{"formula": "cubic FeNi3(100) deposited on rhombohedral aluminum fluoride (01-12)", "xc": "r2SCAN+rVV10 with HSE06 band edges", "remark": "this method failed a lab check: a barrier's change between two metals on one substrate", "electron barrier [eV]": 1.91, "hole barrier [eV]": 8.83}